formula & space group & method & modulus of rigidity [GPa] & Young's modulus (Y) [GPa] \\
\hline
Ti2Cu & I4/mmm & r²SCAN & 60 & 158 \\